Computed values

* scandium ruthenium boride ScRuB2 (space group Pnma, No. 62), (210) facet: r2SCAN E_surf 2.45 J/m2
* Mg2GeO4 (magnesium orthogermanate) (space group P-3m1, No. 164), (20-21) facet: r2SCAN E_surf 1.45 J/m2
* ruthenium oxide Ru2O5 (space group C2/c, No. 15), (301) facet: r2SCAN E_surf 1.14 J/m2
* Sc3Ni4Si4 (space group Immm), (001) surface, no spin: r2SCAN+rVV10 E_surf 1.98 J/m2
* Li2BeSiS4 (space group Pc), (011) surface: r2SCAN E_surf 0.43 J/m2
* Ge2As2Te5 (space group P-3m1, No. 164), (0001) facet: r2SCAN+rVV10 E_surf 0.17 J/m2
* titanium tantalum germanide Ti2TaGe2 (space group P4/mbm, No. 127), (221) facet: r2SCAN E_surf 1.99 J/m2
* barium iridium oxide Ba5Ir6O18 (space group Im-3, No. 204), (111) facet: r2SCAN (remark: perhaps lowered by a distortion) E_surf 0.82 J/m2
* Mn-Fe-Sn compound MnFe2Sn3 (space group Cmmm, No. 65), (221) facet: r2SCAN E_surf 1.07 J/m2
* Hf-Ni-Sn compound Hf6NiSn2 (space group P-62m, No. 189), (11-20) facet, no spin: r2SCAN E_surf 1.82 J/m2
* DyTaN2 (space group Pnma), (102) surface: r2SCAN E_surf 2.17 J/m2
* manganese iridium bromide MnIrBr6 (space group C2/m, No. 12), (110) facet: r2SCAN E_surf 0.03 J/m2
* Mg3MnRh4 (space group Im-3m), (111) surface: r2SCAN E_surf 2.10 J/m2
* lanthanum manganese gallium oxide LaMnGaO5 (space group Pbam, No. 55), (021) facet: r2SCAN+U E_surf 1.28 J/m2
* yttrium germanide Y5Ge3 (space group P6_3/mcm, No. 193), (10-12) facet: r2SCAN E_surf 1.16 J/m2
* Na-Ag-Ga compound NaAg4Ga2 (space group I4/mmm, No. 139), (112) facet: r2SCAN E_surf 0.71 J/m2
* AlSiCN (space group Pmn21), (010) surface: r2SCAN+rVV10 E_surf 2.56 J/m2
* scandium zirconium oxide Sc2Zr2O7 (space group Fd-3m, No. 227), (331) facet: r2SCAN E_surf 0.54 J/m2
* titanium zinc oxide Ti3Zn2O (space group P4_132, No. 213), (111) facet: r2SCAN+rVV10 E_surf 2.24 J/m2
* mercury zinc selenide HgZn3Se4 (space group Pmn2_1, No. 31), (100) facet: r2SCAN E_surf 0.30 J/m2
* vanadium boride V2B (space group I4/mcm, No. 140), (001) facet: r2SCAN E_surf 3.45 J/m2
* ErAsTe (space group Pnma, No. 62), (101) facet: r2SCAN+rVV10 E_surf 0.86 J/m2
* Y-Cu-Zn compound YCu4Zn8 (space group I4/mmm, No. 139), (111) facet: r2SCAN E_surf 1.36 J/m2
* kagome-staircase nickel orthovanadate, (131) facet: r2SCAN E_surf 1.11 J/m2
* Li2CdI4 (space group Pnma), (121) surface: r2SCAN+rVV10 E_surf 0.22 J/m2
* Ru-Ga compound RuGa2 (space group Fddd, No. 70), (101) facet: r2SCAN E_surf 1.73 J/m2
* CaRhIn (space group Pnma), (210) surface: r2SCAN E_surf 0.97 J/m2
* Be2SnSiP4 (space group I-4, No. 82), (114) facet: r2SCAN (remark: may be polar) E_surf 1.19 J/m2
* magnesium cadmium selenide Mg2Cd3Se5 (space group Cmc2_1, No. 36), (510) facet: r2SCAN E_surf 0.39 J/m2
* La-Cu-Ga compound LaCuGa2 (space group Cmmm, No. 65), (101) facet: r2SCAN E_surf 1.16 J/m2
* SmIO5 (space group C2/c, No. 15), (110) facet: r2SCAN+rVV10 (remark: may be polar) E_surf 1.09 J/m2
* Y3GeN2 (space group P6_3/mmc, No. 194), (21-30) facet: r2SCAN E_surf 1.32 J/m2